First-principles data

Compound	Symmetry	Case	Method	Remark	Result
V7Ru	Im-3m	-	DFT-r2SCAN	-	electronic density of states near the Fermi level (within about 0.4 eV) 1.284 states/eV per atom
Pd5Zr3	P4/mmm, No. 123	-	DFT-PBEsol	-	electronic density of states near the Fermi level (within about 0.4 eV) 0.599 states/eV per atom
In2La6NO	Fm-3m, No. 225	-	rSCAN	-	electronic density of states near the Fermi level (within about 0.4 eV) 0.525 states/eV per atom
Sr2IrZn	R3m	-	DFT-PBEsol	-	electronic density of states near the Fermi level (within about 0.4 eV) 0.583 states/eV per atom
lanthanum platinum borocarbide (LaPt2B2C)	I4/mmm, No. 139	P atom occupying a C lattice site, 1 of 5 replaced	SOGGA	-	electronic density of states near the Fermi level (within about 0.4 eV) 0.385 states/eV per atom
Pd3PtZnCd	I4/mmm	-	MS-B86bl	-	electronic density of states near the Fermi level (within about 0.4 eV) 0.735 states/eV per atom
Pt4NiU	F-43m, No. 216	-	DFT-PBEsol	doubtful	electronic density of states near the Fermi level (within about 0.4 eV) 1.484 states/eV per atom
GaIr6Ru	P4/mmm, No. 123	neutral Ru vacancy, 32-atom host supercell	DFT-PBEsol	-	electronic density of states near the Fermi level (within about 0.4 eV) 0.833 states/eV per atom
Yb7Au3	P63mc	-	AM05	-	electronic density of states near the Fermi level (within about 0.4 eV) 0.560 states/eV per atom
Al3AgTa2	P63/mmc, No. 194	-	DFT-PBEsol	-	electronic density of states near the Fermi level (within about 0.4 eV) 0.300 states/eV per atom
Ir3LuB2	P6/mmm, No. 191	Sc atom occupying a Lu lattice site, 1 of 6 replaced	r2SCAN+SOC	-	electronic density of states near the Fermi level (within about 0.4 eV) 0.316 states/eV per atom
SnGaMg5	P4/mmm, No. 123	neutral antisite Ga on the Sn sublattice, 28-atom host supercell	optB88-vdW	-	electronic density of states near the Fermi level (within about 0.4 eV) 0.302 states/eV per atom
AlPtNb6	Pm-3, No. 200	Si atom occupying an Al lattice site, 1 of 4 replaced	DFT (LDA)	-	electronic density of states near the Fermi level (within about 0.4 eV) 1.155 states/eV per atom
Ga3B5N4As4	Cm, No. 8	neutral antisite As on the Ga sublattice (next to 2 N), 32-atom host supercell	r2SCAN+rVV10	-	electronic density of states near the Fermi level (within about 0.4 eV) 0.087 states/eV per atom
PdLa2As	Cmcm, No. 63	-	DFT-PBEsol	-	electronic density of states near the Fermi level (within about 0.4 eV) 0.584 states/eV per atom
AgPd3Ca2Sb4	P-4m2, No. 115	neutral Sb vacancy (site 1 of 3), 30-atom host supercell	r2SCAN+SOC	-	electronic density of states near the Fermi level (within about 0.4 eV) 0.413 states/eV per atom
YbCdGe	P31m	-	SG4	-	electronic density of states near the Fermi level (within about 0.4 eV) 0.167 states/eV per atom
Al3Pt4ScLa2	P-4m2, No. 115	neutral antisite Sc on the Pt sublattice (site 1 of 3), 30-atom host supercell	DFT-HSE06	-	electronic density of states near the Fermi level (within about 0.4 eV) 0.562 states/eV per atom
MoPd6Zn	P4/mmm	neutral B interstitial, 32-atom cell	SG4	-	electronic density of states near the Fermi level (within about 0.4 eV) 0.597 states/eV per atom
Pd2AuZn	P4/mmm	-	AM05	-	electronic density of states near the Fermi level (within about 0.4 eV) 0.278 states/eV per atom
SnHgLa4Ag2	Pmmm, No. 47	-	DFT-PBEsol	-	electronic density of states near the Fermi level (within about 0.4 eV) 0.963 states/eV per atom; modulus of rigidity (Hill average) 16.77 GPa; Young's modulus E in the Hill approximation 45.84 GPa; maximum zone-centre phonon frequency ω_max of the modelled cell 139.4 cm^-1; Poisson's ratio (Hill) 0.367; longitudinal acoustic velocity (polycrystalline average) 3.115 km s⁻¹
CuIr3La2P4	C222, No. 21	Ag atom occupying an Ir lattice site (4-fold site), 1 of 9 replaced	DFT-HSE06	-	electronic density of states near the Fermi level (within about 0.4 eV) 0.270 states/eV per atom
Pb2In2KCs	P4mm, No. 99	neutral K vacancy, 24-atom host supercell	DFT-HSE06	doubtful	electronic density of states near the Fermi level (within about 0.4 eV) 0.297 states/eV per atom
Co3Ti5	P63/mcm, No. 193	-	vdW-DF-C09	-	electronic density of states near the Fermi level (within about 0.4 eV) 1.164 states/eV per atom